Simulation summary

In4C2SSe [I-4, No. 82] | r2SCAN meta-GGA | directionally averaged hole effective mass (harmonic mean) 0.178 m0 | Hill-averaged shear modulus GH 38.44 GPa | Young's modulus E in the Hill approximation 99.94 GPa | second-order elastic constant C11 119.0 GPa | second-order elastic constant C12 65.21 GPa